formula, case, functional, remark, result
two-step thermal ALD of CoSi2 by exposure of Co/Si-terminated CoSi2(110) to the (η⁵-C5H5)Co(CO)2 precursor and then the SiH3CH3 co-reactant, "doses: 10 Pa for 2 s then 100 Pa for 10 s, with 5 s purges", a mean-field microkinetic model on r2SCAN+rVV10//rev-vdW-DF2 (worse than guessing on published processes), "this model missed its lab check; the precursor already loosens a ligand as it lands; the model has no sink for the precursor's carbon, so any that stays limits growth; no growth of CoSi2; that may be false, as this functional puts deposition too far uphill", net Co growth per cycle at 100 °C 0.00 atoms/nm²; net Si growth per cycle at 100 °C 0.00 atoms/nm²
Co deposition on the (0001) face of Co via thermal ALD half-cycles of Co(acac)2 and NH3, "doses: 10 Pa for 2 s then 100 Pa for 10 s, with 5 s purges, acac: acetylacetonate", a mean-field microkinetic model on optB88-vdW//rev-vdW-DF2 (worse than guessing on published processes), "this model missed its lab check; the model has no sink for the precursor's carbon, so any that stays limits growth; saturation is unsure, as dense layers rebuild the surface; self-limited growth, with solid C favoured", net Co growth per cycle at 400 °C 2.4 atoms/nm²